Simulation summary

[TASK] oxygen vacancy near the Al2SiO5/GaN(0001) interface, 2.6 Å into amorphous Al2SiO5 from interface 1 (Ga face, (0001), of GaN), site bonded to 2 Si (remark: one site in one model; a metastable level in HSE06; includes a wider rearrangement of the stack; not converged with the cell's size; a lower structure may be missing; the same calculation in HSE06 missed its lab check): energy of the +2/+1 transition level relative to the valence-band edge of GaN = 2.21 eV
[HISS] Al-site Ga near the a-Al2O3/a-InGaZnO4 interface, 0.4 Å into the amorphous Al2O3 from interface 2, at a site bonded to 4 O, Fermi level at the VBM of amorphous InGaZnO4, against α-Ga and fcc Al (remark: one site in one model; a hybrid's energy for a metal is a doubtful reference; not checked against measurements): defect formation energy E_f for q = 0 = 3.17 eV
[DFT (PBEsol)] hydroxylated α-Al2O3(0001), with 15.3 bridging OH per nm², band of the O-H stretch of hydrogen-bonded OH bonded to two Al (the lower in wavenumber of 2 such; one mode per cell) at the reacting site after the step O-H* + SiPh(OMe)3 → O-SiPh(OMe)2* + MeOH, 1.4 nm² cell (remark: not checked against measurements; the product may have lower forms): infrared band strength per cell for out-of-plane polarisation = 220 km/mol
[ωB97M-V/SMD//B3LYP-D4] Nb-N bond breaking by aqueous HF etchant on surface-oxidized Nb nitride (surface cluster model NbO(OH)2-NHNbO(OH)2), 3 extra explicit H2O, [etchant] = 1 M, incoming ligand coordinates to the metal first (remark: this method missed its lab check; the metal has fewer neighbors than in many solids, so may react far more easily than its film; the metal may hold too few waters; ωB97M-V's barriers on metals are below measured ones; forms with a further bridge, which can be much lower, were left out): activation free energy at 25 °C (largest rise from the reactants or any earlier minimum) = 29.4 kJ/mol, log₁₀(k_TST/s⁻¹) per bond (25 °C, [etchant] = 1 M) = 7.6
[r2SCAN+rVV10] CoCp(CO)2 adsorbed on fluorinated rutile TiO2(110), with 5.2 terminal F and 5.2 bridging F per nm², non-dissociative adsorption, θ = 0.87 nm⁻² (remark: the gap nearly closes, so it's sensitive to the cell and method; the surface is metastable, as it has a lower form): shortest bond from adsorbate Co to surface F = 2.21 Å, largest change in Co-C bond length on adsorption = 0.108 Å, largest change in C-C bond length on adsorption = 0.045 Å, largest change in C-O bond length on adsorption = -0.017 Å
[LAK with a full core hole on r2SCAN geometries] amorphous InGaZnO4 of low density (5.24 g/cm³), O atom (neighbours Zn at 1.95 Å (which has 4 O), In at 2.08 Å (5 O), In at 2.13 Å (5 O)), defect-free, quenched sample 8, 1 eV broadening, energy scale calibrated to ZnO's measured peak (remark: not checked against measurements; a learned potential made the glass): oxygen K-edge photoabsorption cross section at peak 1 of 3 = 1.11 Mb, σ_abs at O K-edge peak 2 of 3 = 0.70 Mb, O K-edge absorption cross section at the 3rd of 3 peaks = 0.40 Mb
[hybrid DFT (HSE06)] monoclinic ZrO2 (P21/c, no. 14), Si on the Zr site (SiZr), charge-neutral defect, Si displaced from the lattice site after relaxation: distance r(Si–O) to the 7th nearest O (counting atoms neighbouring Si or its site before relaxation) = 2.96 Å, Si–O bond-stretching force constant (7th closest O atom among the neighbours of Si and of its original site) = -1.4 eV/Å²
[r2SCAN on HSE06 geometries] HfZrO4 (Pc), C on O's site next to C on O's site, polar orthorhombic phase, Hf and Zr in alternate (001) planes, charge +1, spin 1/2, on the O site with 2 Hf and 2 Zr at a mean 2.19 Å and the O site with 2 Hf and 2 Zr at a mean 2.19 Å, about C1 symmetry, nucleus: Zr with 5 O at 2.04 to 2.25 Å and 2 C at 2.24 to 2.27 Å, 2.24 Å from the atom with the most spin (remark: hardly checked against measurements for such a metal; this charge is never the stable one; the orbital term is left out, and may be large; the isotropic part lacks core polarization; in a test radical the isotropic part was over 25% off the all-electron value): anisotropic component (A∥ − A_iso)/2 of the ⁹¹Zr hyperfine tensor = -9.29 MHz